Calculated properties

crystal, case, functional, E_vac − EF [eV]
MgYPt4Al2, "(11-20) film, about 9 Å thick (on the ordered crystal's own axes), with Li for the outermost Mg", HSE06, 4.3